Computed values

According to optB86b-vdW, a (0 1 0)-oriented surface of ScZr4In (Cmmm, no. 65) (d_slab = 21.2 Å) has a D(E) averaged from about 0.2 eV below to about 0.2 eV above EF of 1.415 states/eV per atom. According to r²SCAN+rVV10+SOC, FrAgF5 (C2/m, no. 12) has a D(E) averaged from about 0.2 eV below to about 0.2 eV above EF of 0.076 states/eV per atom. At the HISS+SOC level, a (100)-oriented film of Pd2ZnIn2 (slab thickness of about 10 Å, indexed in the ordered cell, In atoms nearest the surface replaced with Mg) shows a D(E) averaged from about 0.2 eV below to about 0.2 eV above EF of 0.249 states/eV per atom. At the HSE06 level, a (100)-oriented film of RuRh8 (slab thickness ca. 8 Å, Miller indices {110} in the underlying cubic lattice, Au substitution at the outermost Rh positions) (remark: doubtful) shows a D(E) averaged from about 0.2 eV below to about 0.2 eV above EF of 0.943 states/eV per atom. According to r²SCAN+D3(BJ)-ATM, the (001) surface of LaO3 (Cmcm) (10.4 Å film) has a D(E) averaged from about 0.2 eV below to about 0.2 eV above EF of 0.255 states/eV per atom. According to r²SCAN+rVV10, BaLa2Co (P-3m1, no. 164) has a D(E) averaged from about 0.2 eV below to about 0.2 eV above EF of 1.009 states/eV per atom and a ⟨vF⟩ of 2.634 10⁵ m/s. At the r²SCAN level, a (1 1 0)-oriented surface of Hg2CuTi-type Mn2CoGe (d_slab = 4.0 Å) shows a D(E) averaged from about 0.2 eV below to about 0.2 eV above EF of 0.618 states/eV per atom and a largest atomic spin magnetic moment of 3.946 μ_B. According to HISS, a (101)-oriented film of Ag2In (~8 Å thick ({610} of the parent cubic lattice)) has a D(E) averaged from about 0.2 eV below to about 0.2 eV above EF of 0.324 states/eV per atom.